DFT results

Within PBE+D3(BJ), AlPN2 (P-6m2) is found to have a V/N of 12.2 A^3/atom.
CaGe (calcium germanide) (Cmcm) was studied in DFT-LDA, where its DOS near EF (about ±0.2 eV) equals 0.440 states/eV per atom and its mean Fermi speed equals 4.053 10⁵ m/s.